| crystal | space group | case | method | remark | result |
|---|---|---|---|---|---|
| beta-silicon nitride | - | N interstitial (N(i)), charge +1, C1 symmetry, local vibrational mode: the 2nd highest of 2, mainly a stretch of Si-N, in a phonon gap | r2SCAN | its lab check passed, but had no case like this; the structure may be metastable in r2SCAN; may lie within the host's longitudinal optical band | harmonic vibrational frequency 773 cm^-1; harmonic vibrational frequency with the defect's ¹⁴N replaced by ¹⁵N 760 cm^-1 |
| α-quartz silica | - | vacancy–F complex (VSi–FO), charge +1, C1 symmetry, local vibrational mode: the highest of 2 found about its light atoms, an asymmetric O-O-Si stretch, in a phonon gap | RPBE at r2SCAN's lattice | its lab check passed, but had no case like this; further local modes may be missing | harmonic vibrational frequency (72-site supercell, single k-point) 879 cm^-1 |
| hydrogen-terminated silicon (111) with one hydrogen atom on every surface atom | - | band of the bend of SiH bonded to three Si (mixed with the symmetric Si-C stretch of CH3 bonded to Si; 9 modes per cell) at the reacting site after the step Si-H* + SiMe3(NMe2) → Si-SiMe3* + HNMe2, 1.2 nm² cell | r2SCAN+rVV10 | the product may have lower forms | intensity-weighted band centre (harmonic) 636 cm^-1; harmonic wavenumber after deuteration (H → D) 478 cm^-1 |
| monoclinic hafnia | - | O–H complex (O(i)–H(i)), charge +1, at a 3-fold site of O, C1 symmetry, local vibrational mode: the highest of 4, mainly a stretch of O-H | r2SCAN | - | harmonic vibrational frequency 3527 cm^-1; harmonic vibrational frequency of the deuterated defect (H → D) 2565 cm^-1; harmonic LVM frequency with one ¹⁶O located 0.97 Å from the defect H replaced by ¹⁸O 3516 cm^-1 |
| hydroxylated α-Al2O3(0001) surface with 15.3 bridging OH groups per nm² | - | band of the umbrella of CH3 bonded to O (3 modes per cell) at the reacting site after the step O-H* + Hf(OMe)4 → O-Hf(OMe)3* + MeOH, 1.4 nm² cell | rev-vdW-DF2 | such values missed their lab check in r2SCAN+rVV10; the product may have lower forms | intensity-weighted band centre (harmonic) 1416 cm^-1 |
| 4H-silicon carbide | P63mc | O–C complex (O(i)–C(i)), 4H polytype, charge 0, C1 symmetry, local vibrational mode: the highest of 6 | PBEsol at r2SCAN's lattice | - | harmonic vibrational frequency 1244 cm^-1 |
| IGZO | P2/m | O–Al complex (O(i)–Al(Zn)), Ga and Zn ordered in rows, charge -1, C1 symmetry, local vibrational mode: the highest of 5 found about its light atoms | r2SCAN | its lab check passed, but had no case like this; further local modes may be missing | harmonic vibrational frequency 945 cm^-1; harmonic vibrational frequency (84-site supercell, single k-point) 945 cm^-1; harmonic LVM frequency with one ¹⁶O located 1.78 Å from the defect Al replaced by ¹⁸O 941 cm^-1 |
| wurtzite GaN | P63mc | As on N's site next to interstitial H, charge -1, Cs symmetry, local vibrational mode: the 2nd highest of 3 | PBEsol at r2SCAN's lattice | - | harmonic vibrational frequency 1296 cm^-1 |